Simulation summary

| compound | symmetry | case | method | result |
|---|---|---|---|---|
| CaNi4O8 | R-3m | - | PBEsol+SOC | electronic density of states near the Fermi level (within about 0.4 eV) 0.620 states/eV per atom; maximum atom-resolved spin moment 1.174 μ_B; highest atom-resolved orbital moment mL in absolute value 0.086 μ_B |
| Ca2MoO5 | C2 | (100) surface, 8.6 Å film | DFT-LDA | valence band maximum below the vacuum level 5.54 eV |